Simulation summary

r2SCAN meta-GGA gives Ni4IrCu4 (space group I4/mmm) a volume of 11.4 Å³/atom. r2SCAN meta-GGA predicts that SrAuGe (space group Pmmm) has a volume of 25.2 Å³/atom. r²SCAN+rVV10 gives CaLa2Te4 (space group I-42d) a volume of 32.0 Å³/atom. r2SCAN meta-GGA predicts that Mg2PSe (space group Cmmm) has a volume of 21.2 Å³/atom. r2SCAN meta-GGA predicts that Pu3O8 (space group Cmcm) has a volume of 15.3 Å³/atom. r2SCAN meta-GGA predicts that LaAu4Sn6 (space group I-42m) has a volume of 25.8 Å³/atom. r²SCAN+rVV10 gives CdBi2 (space group I4/mmm) a volume of 31.2 Å³/atom. r²SCAN+rVV10 gives Na2Hf2SnSe6 (space group C2/m) a volume of 25.5 Å³/atom. r2SCAN meta-GGA gives La2Ir4InSb3 (space group P-4m2) a volume of 21.7 Å³/atom. r²SCAN+rVV10 gives Ba3SrSb3 (space group P213) a volume of 39.3 Å³/atom. r²SCAN+rVV10 gives C15H5BBr6F2N2 (space group C2/c) a volume of 15.3 Å³/atom. r²SCAN+rVV10 gives SrLa2SnO (space group P4/mmm) a volume of 25.9 Å³/atom. r2SCAN meta-GGA predicts that Hf2ZrIrN (space group Cmcm) has a volume of 16.5 Å³/atom. r2SCAN meta-GGA gives LaScZn10 (space group Pmmm) a volume of 16.7 Å³/atom. r²SCAN+rVV10 gives OsNF3 (space group Cmcm) a volume of 11.7 Å³/atom. r2SCAN meta-GGA predicts that Y6IrCu2 (space group Immm) has a volume of 24.5 Å³/atom.